Compound; System; Theory; In–P distance to the leaving group [Å]; Unsigned wavenumber of the imaginary mode [cm^-1]
the second transition state in the aqueous cleavage of the In-P bond of In(OH)2(H2O)-PH2 (a cluster model of InP) by OH⁻; "4 further explicit waters, etchant at 1 mol/L, hydrolysis; at this point: H transfer"; B3LYP-D4/C-PCM; 4.264; 1193